Calculated properties

β-Si3N4(0001) with 6.0 NH2 and 6.0 NH per nm², etch step (*N)2(*NH)Si(OCH3) + HCl(g) → (*N)2(*NH)SiCl + CH3OH(g) (HCl replacing OCH3), 1.50 nm² cell by HSE06-D3(BJ)//r2SCAN+rVV10 with a CCSD(T) cluster correction (remark: r2SCAN+rVV10 missed its lab check on barriers; a higher saddle may lie on the way; the saddle may be that of another motion) => transition-state energy relative to the separated reactants 1.61 eV, backward activation energy Ea,b (adsorbed products as reference) 1.84 eV